Calculated properties

PET-OMAD-S+D3(BJ) (machine-learned potential) run on hexagonal ordered Na₀.₅Li₀.₅Se (P6̄m2) finished: highest Γ-point phonon frequency of the simulation cell = 269.0 1/cm, total energy with respect to the P63/mmc-ordered phase = 0.908 meV atom⁻¹